First-principles data

* RbTmO2(0001) (R-3m)/GaAs(100) (F-43m) heterostructure: r²SCAN+rVV10 with HSE06 band edges (remark: 4f levels left out) valence band step from GaAs to RbTmO2 0.396 eV, conduction band step from GaAs to RbTmO2 4.21 eV
* HfZr2N (Cmc21), partner: GaN(10-10), face: (0 2 1): r²SCAN+rVV10 with HSE06's edges ΦBn at the GaN(10−10) interface (r2SCAN+rVV10, HSE06 band edges) 1.21 eV, ΦBp at the GaN(10−10) interface (r2SCAN+rVV10, HSE06 band edges) 2.04 eV
* Sr(0001) (P6_3/mmc)/MoO2(10-1) (P2_1/c) junction: r²SCAN+rVV10 work of separation per unit area 2.32 J m⁻², minimum atom–atom distance between film and substrate 2.35 Å, contact potential difference Φ(Sr) − Φ(MoO2) -1.95 eV
* PaAs2(001) (P4/nmm)/Al2O3(100) (C2/m) junction: r²SCAN+rVV10 minimum atom–atom distance between film and substrate 3.18 Å, interface dipole (ID) -0.143 eV
* I4/mmm Ca4As2O(001) on P-421m AgYTe2(001): r²SCAN+rVV10 with HSE06 band edges valence band step from AgYTe2 to Ca4As2O 0.473 eV, conduction band step from AgYTe2 to Ca4As2O 0.895 eV
* CdTe(110) (F-43m)/CaO(100) (Fm-3m) junction, fit 2: r²SCAN+rVV10 work of separation per unit area 0.316 J m⁻², minimum atom–atom distance between film and substrate 2.23 Å, interface dipole (ID) 1.14 eV
* Ti6O(0001) (P-31c)/BaAl2O4(0001) (P6_322) junction: r²SCAN+rVV10 (remark: this method failed a lab check: work of separation) work of separation per unit area 2.39 J m⁻²
* AgSbF6(100) (Ia-3)/SrSe(100) (Fm-3m) heterostructure: r²SCAN+rVV10 with HSE06 band edges valence band step from SrSe to AgSbF6 -2.86 eV, conduction band step from SrSe to AgSbF6 -2.46 eV
* WTeS/Mo0.5W0.5Te2 van der Waals heterostructure: HSE06 with r²SCAN's spin-orbit shift computed band gap of Mo0.5W0.5Te2 1.29 eV, computed band gap of WTeS 1.65 eV
* AlIr5Mg2B2 (#127): DFT-r2SCAN density ρ 13.66 g/cm^3, ΔE vs. competing phases -55 meV atom⁻¹, E_coh per atom 6.17 eV per atom, density of states at the Fermi level 0.25 per eV per atom
* HfO2(100) (Pca2_1)/Ta2O5(111) (C2/c) junction, fit 2: r²SCAN+rVV10 work of separation per unit area 1.97 J m⁻², minimum atom–atom distance between film and substrate 2.04 Å, interface dipole (ID) -0.704 eV
* Au(110) (Fm-3m)/BaCu4S3(011) (Cmcm) junction, fit 2: r²SCAN+rVV10 (remark: this method failed a lab check: work of separation) work of separation per unit area 1.38 J m⁻²